crystal & case & method & remark & result \\
\hline
amorphous InGaZnO4 & O atom (bonded to 2 Ga and 1 Zn; 3.20 Å from the defect) at an O vacancy with one H 2.1 Å away (charge -1; as H on metal; the missing O was bonded to 1 Ga and 2 Zn; the metals nearest to the vacant site are Zn at 1.4 Å, Ga at 1.6 Å, Zn at 2.8 Å, Zn at 3.4 Å and Zn at 3.6 Å) & DFT (r2SCAN) & such values missed their lab check; a learned potential made the glass; metals trap two of the electrons, and in HSE06 such forms are almost never as stable as charge +1 & ¹⁷O quadrupolar coupling constant C_Q 4.50 MHz; asymmetry parameter of the nuclear quadrupole interaction 0.69 \\
amorphous In-Ga-Zn oxide (In:Ga:Zn = 1:2:1) & O atom (bonded to 2 In and 2 Zn; 2.67 Å from the defect) at interstitial H (charge -1; as a hydroxyl; nearest metals Ga at 2.5 Å, Ga at 2.5 Å, Ga at 2.8 Å, In at 2.8 Å and In at 3.0 Å) & DFT (r2SCAN) & such values missed their lab check; a learned potential made the glass; it may ionize in a larger cell; metals trap two of the electrons, and in HSE06 such forms are almost never as stable as charge +1; includes a lasting rearrangement of the glass & ¹⁷O quadrupolar coupling constant C_Q 3.05 MHz; asymmetry parameter of the nuclear quadrupole interaction 0.86 \\
a-InZnO (In:Zn = 1:5) & O atom (bonded to 4 Zn; 2.54 Å from the defect) at an O vacancy (charge +2; the missing O was bonded to 2 In and 2 Zn; nearest metals Zn at 2.0 Å, In at 2.4 Å, Zn at 2.6 Å, In at 2.9 Å and Zn at 3.3 Å) & LAK on r2SCAN geometries & such values missed their lab check; a learned potential made the glass & ¹⁷O quadrupolar coupling constant C_Q 2.12 MHz \\
amorphous indium gallium zinc oxide with an atomic ratio of In:Ga:Zn = 1:4:1 & O atom (bonded to 2 In, 1 Ga and 1 Zn; 3.78 Å from the defect) at an O vacancy holding one H (charge +1; as H on metal; the missing O was bonded to 2 Ga; nearest metals Ga at 1.8 Å, Ga at 2.4 Å, Zn at 2.7 Å, Ga at 2.9 Å and Zn at 3.0 Å) & DFT (r2SCAN) & such values missed their lab check; a learned potential made the glass & ¹⁷O quadrupolar coupling constant C_Q -2.46 MHz; asymmetry parameter of the nuclear quadrupole interaction 0.59 \\
a-GaZnO (Ga:Zn = 2:1) & O atom (bonded to 2 Ga and 1 Zn; 1.71 Å from the defect) at interstitial H (charge -1; as a hydroxyl; nearest metals Ga at 2.5 Å, Zn at 2.5 Å, Zn at 2.5 Å, Zn at 2.6 Å and Ga at 2.7 Å) & DFT (r2SCAN) & such values missed their lab check; a learned potential made the glass; metals trap two of the electrons; includes a lasting rearrangement of the glass & ¹⁷O quadrupolar coupling constant C_Q 4.58 MHz; asymmetry parameter of the nuclear quadrupole interaction 0.14 \\
amorphous indium gallium zinc oxide with an atomic ratio of In:Ga:Zn = 3:1:1 & O atom (bonded to 3 In and 1 Ga; 2.64 Å from the defect) at interstitial H (charge +1; as a hydroxyl; nearest metals In at 2.3 Å, In at 2.6 Å, In at 2.7 Å, In at 2.9 Å and In at 3.3 Å) & HSE06 on r2SCAN geometries & such values missed their lab check; a learned potential made the glass; includes a lasting rearrangement of the glass; the sign means little, as η is near 1 & ¹⁷O quadrupolar coupling constant C_Q -2.03 MHz \\
a-GaZnO (Ga:Zn = 1:5) & O atom (bonded to 1 Ga and 3 Zn at 1.87 to 2.06 Å), non-defective cell, melt-quench realization 5 & HSE06 on r2SCAN geometries & such values missed their lab check; a learned potential made the glass & ¹⁷O quadrupolar coupling constant C_Q 3.46 MHz \\
a-InGaO (In:Ga = 1:5) & O atom (bonded to 1 In and 3 Ga at 1.88 to 2.21 Å), non-defective cell, melt-quench realization 6 & DFT (r2SCAN) & such values missed their lab check; a learned potential made the glass & ¹⁷O quadrupolar coupling constant C_Q -2.35 MHz; asymmetry parameter of the nuclear quadrupole interaction 0.72 \\
amorphous In-Ga-Zn oxide (In:Ga:Zn = 5:1:6) & O atom (neighbours Zn at 1.92 Å (which has 4 O), Zn at 1.96 Å (4 O), Zn at 2.08 Å (3 O), In at 2.16 Å (6 O); 2.92 Å from the defect) at an O vacancy holding one H (charge -1; as H on metal; the missing O was bonded to 1 In, 1 Ga and 2 Zn; nearest metals Ga at 1.5 Å, Zn at 1.9 Å, In at 2.0 Å, Zn at 2.7 Å and Zn at 2.8 Å) & DFT (r2SCAN) & such values missed their lab check; a learned potential made the glass; it may ionize in a larger cell; metals trap two of the electrons, and in HSE06 such forms are almost never as stable as charge +1 & ¹⁷O quadrupolar coupling constant C_Q -1.93 MHz; asymmetry parameter of the nuclear quadrupole interaction 0.73 \\
a-InGaO (In:Ga = 3:1) & O atom (bonded to 4 In; to 3 In without the defect; 3.30 Å from the defect) at an O vacancy (charge +2; the missing O was bonded to 2 In and 1 Ga; nearest metals Ga at 2.0 Å, In at 2.5 Å, In at 3.0 Å, In at 3.2 Å and Ga at 3.4 Å) & DFT (r2SCAN) & such values missed their lab check; a learned potential made the glass; includes a lasting rearrangement of the glass & ¹⁷O quadrupolar coupling constant C_Q 3.05 MHz; asymmetry parameter of the nuclear quadrupole interaction 0.38 \\
amorphous In-Zn oxide (In:Zn = 1:3) & O atom (bonded to 4 Zn; 3.09 Å from the defect) at an O vacancy with one H 3.7 Å away (charge -1; as H on metal; the missing O was bonded to 4 Zn; the metals nearest to the vacant site are Zn at 1.3 Å, Zn at 1.7 Å, Zn at 1.7 Å, Zn at 2.8 Å and In at 3.3 Å) & HSE06 on r2SCAN geometries & such values missed their lab check; a learned potential made the glass; it may ionize in a larger cell; metals trap two of the electrons, and in HSE06 such forms are almost never as stable as charge +1; includes a lasting rearrangement of the glass & ¹⁷O quadrupolar coupling constant C_Q 2.13 MHz \\
a-InGaO (In:Ga = 2:1) & O atom (bonded to 3 In and 1 Ga; 2.78 Å from the defect) at interstitial H (charge -1; as H on metal; nearest metals In at 2.0 Å, In at 2.0 Å, Ga at 3.0 Å, Ga at 3.2 Å and In at 3.5 Å) & DFT (r2SCAN) & such values missed their lab check; a learned potential made the glass; usually not the lowest form at this charge; includes a lasting rearrangement of the glass & ¹⁷O quadrupolar coupling constant C_Q 2.48 MHz; asymmetry parameter of the nuclear quadrupole interaction 0.65 \\
amorphous In-Ga-Zn oxide (In:Ga:Zn = 1:1:2) & O atom (bonded to 1 In and 2 Ga; 2.95 Å from the defect) at two interstitial H from a split H2 (charge 0; as one H on metal and a hydroxyl; the metals nearest to either H are Zn at 1.6 Å, Zn at 2.5 Å, In at 2.6 Å, In at 2.6 Å and In at 2.8 Å) & DFT (r2SCAN) & such values missed their lab check; a learned potential made the glass & ¹⁷O quadrupolar coupling constant C_Q 4.55 MHz; asymmetry parameter of the nuclear quadrupole interaction 0.33 \\
a-GaZnO (Ga:Zn = 1:1) & O atom (bonded to 2 Ga and 1 Zn; 3.42 Å from the defect) at an O vacancy (charge +2; the missing O was bonded to 2 Ga and 1 Zn; nearest metals Ga at 3.0 Å, Zn at 3.0 Å, Ga at 3.0 Å, Ga at 3.0 Å and Ga at 3.7 Å) & LAK on r2SCAN geometries & such values missed their lab check; a learned potential made the glass; includes a lasting rearrangement of the glass & ¹⁷O quadrupolar coupling constant C_Q 6.18 MHz \\
amorphous In-Zn oxide (In:Zn = 1:2) & O atom (bonded to 2 In and 2 Zn at 1.97 to 2.28 Å), defect-free, quenched sample 3 & HSE06 on r2SCAN geometries & such values missed their lab check; a learned potential made the glass & ¹⁷O quadrupolar coupling constant C_Q 2.75 MHz \\
amorphous In-Ga-Zn oxide (In:Ga:Zn = 2:3:1) & O atom (bonded to 2 In, 1 Ga and 1 Zn; 2.60 Å from the defect) at an O vacancy with one H 5.5 Å away (charge +1; as H on metal; the missing O was bonded to 1 In and 2 Ga; the metals nearest to the vacant site are Ga at 1.8 Å, Ga at 2.1 Å, In at 2.3 Å, Ga at 2.8 Å and Ga at 3.3 Å) & HSE06 on r2SCAN geometries & such values missed their lab check; a learned potential made the glass & ¹⁷O quadrupolar coupling constant C_Q 2.74 MHz \\
amorphous indium gallium zinc oxide with an atomic ratio of In:Ga:Zn = 2:1:3 & O atom (bonded to 2 In and 2 Zn at 1.93 to 2.25 Å), non-defective cell, melt-quench realization 6 & HSE06 on r2SCAN geometries & such values missed their lab check; a learned potential made the glass; the sign means little, as η is near 1 & ¹⁷O quadrupolar coupling constant C_Q 2.48 MHz \\
a-InGaO (In:Ga = 1:1) & O atom (bonded to 4 In and 1 Ga; 2.93 Å from the defect) at an O vacancy holding one H (charge -1; as H on metal; the missing O was bonded to 4 In; nearest metals In at 2.0 Å, In at 2.1 Å, In at 2.3 Å, In at 2.4 Å and In at 3.8 Å) & HSE06 on r2SCAN geometries & such values missed their lab check; a learned potential made the glass; it may ionize in a larger cell; metals trap two of the electrons, and in HSE06 such forms are almost never as stable as charge +1; the sign means little, as η is near 1 & ¹⁷O quadrupolar coupling constant C_Q 1.87 MHz \\
amorphous In-Zn oxide (In:Zn = 2:1) & O atom (bonded to 3 In; 3.64 Å from the defect) at interstitial H (charge +1; as a hydroxyl; nearest metals Zn at 2.4 Å, In at 2.6 Å, In at 2.8 Å, In at 2.9 Å and In at 3.0 Å) & HSE06 on r2SCAN geometries & such values missed their lab check; a learned potential made the glass; the structure isn't a minimum in HSE06 & ¹⁷O quadrupolar coupling constant C_Q 6.00 MHz \\
amorphous In-Ga-Zn oxide (In:Ga:Zn = 2:1:1) & O atom (bonded to 4 In; 3.28 Å from the defect) at interstitial H (charge -1; as a hydroxyl; nearest metals In at 2.4 Å, Ga at 2.5 Å, In at 2.8 Å, In at 2.8 Å and In at 3.2 Å) & LAK on r2SCAN geometries & such values missed their lab check; a learned potential made the glass; it may ionize in a larger cell; metals trap two of the electrons, and in HSE06 such forms are almost never as stable as charge +1; includes a lasting rearrangement of the glass & ¹⁷O quadrupolar coupling constant C_Q -2.82 MHz \\
a-GaZnO (Ga:Zn = 5:1) & O atom (neighbours Ga at 1.86 Å (which has 4 O), Ga at 1.89 Å (4 O), Zn at 1.99 Å (4 O); 2.47 Å from the defect) at an O vacancy (charge +2; the missing O was bonded to 2 Ga and 1 Zn; nearest metals Zn at 2.1 Å, Ga at 2.4 Å, Ga at 2.6 Å, Ga at 2.9 Å and Ga at 3.2 Å) & HSE06 on r2SCAN geometries & such values missed their lab check; a learned potential made the glass & ¹⁷O quadrupolar coupling constant C_Q 5.61 MHz; asymmetry parameter of the nuclear quadrupole interaction 0.46 \\
a-InGaO (In:Ga = 1:2) & O atom (bonded to 2 In and 2 Ga at 1.93 to 2.21 Å), non-defective cell, melt-quench realization 8 & HSE06 on r2SCAN geometries & such values missed their lab check; a learned potential made the glass & ¹⁷O quadrupolar coupling constant C_Q 1.39 MHz \\
a-InZnO (In:Zn = 5:1) & O atom (bonded to 1 In and 3 Zn; 3.29 Å from the defect) at an O vacancy (charge +2; the missing O was bonded to 2 In and 1 Zn; nearest metals Zn at 2.1 Å, In at 2.5 Å, In at 2.5 Å, Zn at 2.6 Å and In at 3.4 Å) & LAK on r2SCAN geometries & such values missed their lab check; a learned potential made the glass & ¹⁷O quadrupolar coupling constant C_Q 1.12 MHz \\
amorphous indium gallium zinc oxide with an atomic ratio of In:Ga:Zn = 1:3:6 & O atom (of a hydroxyl; neighbours Zn at 2.01 Å (which has 4 O), In at 2.24 Å (4 O); H at 0.980 Å; 0.98 Å from the defect) at interstitial H (charge -1; as a hydroxyl; nearest metals Zn at 2.5 Å, Zn at 2.6 Å, In at 2.7 Å, In at 2.8 Å and In at 3.1 Å) & DFT (r2SCAN) & such values missed their lab check; a learned potential made the glass; metals trap two of the electrons, and in HSE06 such forms are almost never as stable as charge +1 & ¹⁷O quadrupolar coupling constant C_Q -4.91 MHz; asymmetry parameter of the nuclear quadrupole interaction 0.84 \\
a-GaZnO (Ga:Zn = 1:2) & O atom (bonded to 2 Ga and 1 Zn; 3.09 Å from the defect) at an O vacancy with one H 2.8 Å away (charge -1; as H on metal; the missing O was bonded to 3 Ga; the metals nearest to the vacant site are Ga at 1.5 Å, Ga at 1.6 Å, Ga at 2.5 Å, Zn at 3.3 Å and Zn at 3.7 Å) & HSE06 on r2SCAN geometries & such values missed their lab check; a learned potential made the glass; metals trap two of the electrons, and in HSE06 such forms are almost never as stable as charge +1; the sign means little, as η is near 1 & ¹⁷O quadrupolar coupling constant C_Q 4.94 MHz \\
amorphous indium gallium zinc oxide with an atomic ratio of In:Ga:Zn = 3:2:1 & O atom (bonded to 1 In and 2 Ga; 2.93 Å from the defect) at interstitial H (charge +1; as a hydroxyl; nearest metals Ga at 2.3 Å, Zn at 2.5 Å, Ga at 2.7 Å, In at 2.7 Å and Ga at 3.0 Å) & LAK on r2SCAN geometries & such values missed their lab check; a learned potential made the glass & ¹⁷O quadrupolar coupling constant C_Q 4.68 MHz \\
amorphous Ga2O3 & O atom (bonded to 3 Ga at 1.80 to 1.99 Å), defect-free, quenched sample 5 & DFT (r2SCAN) & such values missed their lab check; a learned potential made the glass & ¹⁷O quadrupolar coupling constant C_Q 3.32 MHz; asymmetry parameter of the nuclear quadrupole interaction 0.42 \\
amorphous In-Ga-Zn oxide (In:Ga:Zn = 10:1:1) & O atom (bonded to 4 In; 2.72 Å from the defect) at an O vacancy (charge +2; the missing O was bonded to 4 In; nearest metals In at 2.1 Å, In at 2.4 Å, In at 2.4 Å, In at 2.7 Å and In at 3.6 Å) & DFT (r2SCAN) & such values missed their lab check; a learned potential made the glass; the sign means little, as η is near 1 & ¹⁷O quadrupolar coupling constant C_Q 2.30 MHz; asymmetry parameter of the nuclear quadrupole interaction 0.97 \\
amorphous indium gallium zinc oxide with an atomic ratio of In:Ga:Zn = 2:1:2 & O atom (bonded to 2 In, 1 Ga and 1 Zn; 2.84 Å from the defect) at an O vacancy holding two H (charge 0; as two H on metals; the missing O was bonded to 3 In and 1 Zn; nearest metals In at 2.0 Å, Zn at 2.1 Å, In at 2.2 Å, In at 2.3 Å and Zn at 3.6 Å) & HSE06 on r2SCAN geometries & such values missed their lab check; a learned potential made the glass & ¹⁷O quadrupolar coupling constant C_Q -3.81 MHz \\
amorphous In-Zn oxide (In:Zn = 1:1) & O atom (bonded to 2 In and 2 Zn at 1.96 to 2.22 Å), defect-free, quenched sample 6 & DFT (r2SCAN) & such values missed their lab check; a learned potential made the glass; the sign means little, as η is near 1 & ¹⁷O quadrupolar coupling constant C_Q 2.00 MHz; asymmetry parameter of the nuclear quadrupole interaction 0.91 \\